DFT results

formula & space group & system & method & result \\
\hline
RhPd$_5$ & P$\bar{3}$m1 & (0001) face & DFT-r2SCAN & surface energy 1.50 J/m² \\
Zr4N5 & Cmcm & - & DFT-r2SCAN & density 6.36 g/cm^3; atomization energy per atom 7.01 eV per atom; DOS at E$_F$ 0.104 per eV per atom \\
Zr$_5$Se$_8$ & Cm & - & r2SCAN+rVV10 & V/N 23.6 A^3/atom \\
emplectite (BiCuS$_2$) & - & (001) face & r2SCAN+D4 & IP 5.40 eV \\
CuAl$_{31}$As$_{31}$I & R3m & - & r2SCANh & V/N 22.9 A^3/atom \\
InGa3Ge2S2 & C2 & - & DFT-r2SCAN & magnetization M 0.00 Bohr magnetons per atom \\
Sc4Pt3Sb4 & P-4m2 & - & DFT-r2SCAN & magnetization M 0.00 Bohr magnetons per atom \\
Na$_2$CuP & Cmcm & - & DFT-HSE06 & theoretical minimum direct band gap 1.49 eV \\
Hf$_5$As$_4$ & I4/m & - & DFT-r2SCAN & V/N 22.4 A^3/atom \\
AgMg$_3$GaTe$_5$ & P2$_1$ & - & DFT-HSE06 & theoretical minimum direct band gap 2.02 eV; theoretical band gap with SOC 1.79 eV \\
Ru2ZrSi & Fm-3m & - & DD-RSH-CAM with spin-orbit coupling & theoretical difference between the lowest direct and fundamental band gaps (E$_{dir}$ − E$_g$) in DD-RSH-CAM 0.08 eV \\
Sc$_2$TeO$_6$ & P321 & - & DFT-HSE06 & theoretical minimum direct band gap 5.09 eV; theoretical band gap with SOC 4.99 eV \\